DFT results

At the RPBE level, B substituting for Si at the Σ9 (221)[1-10] symmetric tilt grain boundary in fluorite CoSi2 (area per solute atom of 1.27 nm²) (remark: not checked against measurements) shows a solute-induced change in the work of separation per solute atom in the Rice-Wang model, lowest-energy site on either fracture surface (negative = embrittling) of 0.20 eV. According to r2SCAN meta-GGA, Cu (fcc) sigma-9 (221)[1-10] symmetric tilt boundary containing Se (area per solute atom of 0.77 nm²) (remark: only its sign was checked against measurements) has a solute-induced change in the work of separation per solute atom in the Rice-Wang model, lowest-energy site on either fracture surface (negative = embrittling) of -2.06 eV and a ΔW_sep per unit area with the solute on its preferred fracture surface, at the most stable site of -0.43 J/m2.